DFT results

| compound | space group | method | L* (CIELAB colour) | a* | yellowness (b*) | chroma in the CIE L*a*b* colour space |
|---|---|---|---|---|---|---|
| HfPd12Sn3 | P4/mmm | r²SCAN | 84 | 0.00 | 3 | 3 |
| Ti2RhAu | P4/mmm | r²SCAN | 78 | 2 | 3 | 4 |
| Er2NiAs2 | P63/mmc | r²SCAN | 70 | -2 | 2 | 3 |
| Ca2Ni4Ge3Sb | P-4m2, No. 115 | r²SCAN | 76 | 0.00 | 15 | 15 |
| Er6Zn23Ge | Fm-3m, No. 225 | r²SCAN | 81 | 0.00 | 4 | 4 |
| TaNbC2 | R3m, No. 160 | r²SCAN | 79 | 2 | 3 | 4 |
| LaIr4In2Ge4 | I-42m, No. 121 | r²SCAN | 75 | -6 | 0.00 | 6 |
| Ir2CoGa | Fm-3m | r²SCAN | 79 | -1 | 1 | 2 |
| CaYPt2 | Pmn21, No. 31 | r²SCAN | 75 | 4 | 2 | 4 |
| Cu3Ag | Pmmm | r²SCAN | 86 | 3 | 8 | 9 |
| VRuRh2 | P4/mmm | r²SCAN | 89 | -2 | -1 | 2 |
| V2CrB2 | P4/mbm, No. 127 | r²SCAN | 78 | 2 | 0.00 | 2 |
| Ta2GaC | R-3m, No. 166 | r²SCAN | 75 | -1 | 3 | 3 |
| Au3ZnSb2 | I4/mmm, No. 139 | r²SCAN | 91 | 1 | 1 | 1 |
| Ca3Pd4Al4 | Immm, No. 71 | r²SCAN | 81 | -1 | 11 | 11 |
| Ru2IrGa4 | I4/mmm | r²SCAN | 82 | -4 | 3 | 5 |